DFT results

| Crystal | Space group | System | Theory | Result |
|---|---|---|---|---|
| rhombohedral lead bismuth telluride (Pb4Bi2Te) | R-3m, #166 | - | r2SCAN+rVV10 | formation energy from the elements -0.1 eV/atom |
| trigonal Y3Te2Se | P-3m1, #164 | - | r²SCAN | shear modulus G 29 GPa; Young's modulus 76 GPa |
| tetragonal lanthanum rhodium arsenide (LaRhAs) | I41md, #109 | spin-orbit: if heavy | anisotropic Eliashberg theory in r2SCAN | anisotropic Eliashberg Tc with the r2SCAN functional (incl. SOC correction, if any) 1.9 K |
| orthorhombic tantalum niobium boride (Ta2Nb6B) | Cmcm, #63 | - | r²SCAN | calculated density 10.42 g/cm³; energy above the lowest-energy combination of other phases 13 meV atom⁻¹; atomisation energy per atom 6.90 eV/atom; total DOS at the Fermi energy 1.06 per eV per atom |
| rhombohedral GaGe2As | R3m, #160 | - | r²SCAN | shear modulus G 51 GPa; Young's modulus 123 GPa |
| monoclinic aluminum monosulfide (AlS) | P2/m, #10 | - | r²SCAN | formation energy from the elements -1.0 eV/atom |
| sodalite-type tetracalcium trialuminate | - | - | r²SCAN | shear modulus G 35 GPa; Young's modulus 95 GPa |
| tetragonal tantalum tungsten arsenide (Ta4WAs5) | I41, #80 | (123) face | r2SCAN+rVV10 | specific surface energy 1.9 J/m² |